First-principles data

compound & symmetry & theory & wavelength of the dip in reflectivity [nm] & reflectance at the dip minimum [%] \\
\hline
Ge$_2$SrZn$_2$ & P4/nmm, tetragonal & r2SCAN & 710 & 42 \\
MoNiP$_8$ & P$\bar{3}$1c, trigonal & r2SCAN & 390 & 47 \\
HfIrPdSc & F$\bar{4}$3m, cubic & r2SCAN & 470 & 28 \\
AsCoZn & P4/nmm, tetragonal & r2SCAN & 450 & 36 \\
BiO$_8$Sr$_6$ & Fm$\bar{3}$m, cubic & r2SCAN & 440 & 9 \\
MgRh$_2$Zn$_8$ & C2/m, monoclinic & r2SCAN & 470 & 52 \\
FeNiPtTa & Pmmm, orthorhombic & r2SCAN & 530 & 56 \\
MgRh$_5$Sc$_4$ & P4/mmm, tetragonal & r2SCAN & 400 & 30 \\
As$_2$Cu$_2$Mg & I4/mmm, tetragonal & r2SCAN & 540 & 41 \\
MgHf2ZrN4 & Imma & r2SCAN & 450 & 5 \\
AsSbSe$_2$Sn$_4$ & P2/m, monoclinic & r²SCAN+rVV10 & 500 & 66 \\
BaSrCuGe2Si & Fmmm & r2SCAN & 420 & 38 \\
Sr2ScO4 & I4/mmm & r2SCAN & 500 & 3 \\
Sc4MgIn5 & P4/mmm & r2SCAN & 740 & 51 \\
Sc4BiAsSe2 & P2/m & r2SCAN & 550 & 34 \\
B$_{12}$BaSc & Fm$\bar{3}$m, cubic & r2SCAN & 410 & 26 \\
Sr2Au4Ga3Al & P-4m2 & r2SCAN & 720 & 63 \\
AlCa$_{12}$Sr$_3$ & P4/mmm, tetragonal & r2SCAN & 410 & 46 \\
IrRh$_3$Ti$_4$ & P4/mmm, tetragonal & r2SCAN & 500 & 50 \\
NbNiZn$_2$ & P4/mmm, tetragonal & r2SCAN & 640 & 43 \\
ordered Sr$_{0.75}$Ca$_{0.25}$Mg$_2$ & R3m, rhombohedral & r2SCAN & 440 & 49 \\
AuNb$_2$Pd & P4/mmm, tetragonal & r2SCAN & 410 & 48 \\
IrMgSn$_3$ & C2/m, monoclinic & r2SCAN & 500 & 53 \\
V2SnC & R-3m & r2SCAN & 420 & 44 \\